r2SCAN run on In8Mo12O47 in P1, triclinic finished: magnetic moment = 0.03 μB per atom
r2SCAN run on Y5Nb2O12 in P-1, triclinic finished: magnetic moment = 0.00 μB per atom
r2SCAN run on Mg3Ga2O6 in Pmc2_1, orthorhombic finished: magnetic moment = 0.00 μB per atom
r2SCAN run on Ba3CoO5 in I4/mcm, tetragonal finished: magnetic moment = 0.00 μB per atom
HSE06 run on AgTa3O8 in Ibam, orthorhombic finished: magnetic moment = 0.00 μB per atom
r2SCAN run on Bi12GeO20 in I23, cubic finished: magnetic moment = 0.00 μB per atom
r2SCAN run on BaMo(AsO4)2 in C2/m, monoclinic finished: magnetic moment = 0.00 μB per atom
r2SCAN+rVV10 run on NiHg7As8P8 in P1, triclinic finished: magnetic moment = 0.00 μB per atom
r2SCAN+rVV10 run on K2BeSnTe4 in I-42m, tetragonal finished: magnetic moment = 0.00 μB per atom
r2SCAN run on double perovskite NaLa2RuO6 finished: magnetic moment = 0.00 μB per atom
r2SCAN run on Mn2Au5 in C2/m, monoclinic finished: magnetic moment = 0.00 μB per atom
r2SCAN run on ZnWF6 in R-3, rhombohedral (remark: the magnetic order is undecided) finished: magnetic moment = 0.00 μB per atom